First-principles data

formula  symmetry  theory  hole effective mass (harmonic mean over directions) [m₀]  arithmetic mean of the Voigt and Reuss shear moduli [GPa]  aggregate Young's modulus Y (VRH) [GPa]  elastic stiffness c11 [GPa]  elastic stiffness c12 [GPa]
rhombohedral Al2MgO6Ti  #146  DFT (PBEsol)  1.844  109.3  278.9  384.8  164.3